| crystal | space group | theory | ν of the strongest IR band [cm⁻¹] | integrated intensity of the strongest infrared absorption band [km/mol] | total intensity of the IR-active modes [km/mol] | highest polar longitudinal optical phonon frequency [cm⁻¹] |
|---|---|---|---|---|---|---|
| Se2Zr | R-3m, rhombohedral | r2SCAN+rVV10 and r2SCAN | 110 | 1747 | 1803 | 263 |